[rev-vdW-DF2] LiH2PO2 [C2/m]: mass per unit volume = 1.55 g cm⁻³
[r2SCAN+U] monoclinic MnV2O5 [C2/c]: energy relative to the most stable decomposition products = 32 meV atom⁻¹